Calculated properties

DFT-PBEsol predicts that a substitutional lanthanum impurity at the calcium site in CaPdCuZn (space group R3m) (1 out of 8) has a substitutional energy of -0.36 eV.
DFT-PBEsol gives a substitutional cadmium impurity at the cobalt site in Mn2FeCoN4 (space group I-4) (1 out of 4) an average DOS within approximately ±0.4 eV of the Fermi level of 0.736 states/eV per atom.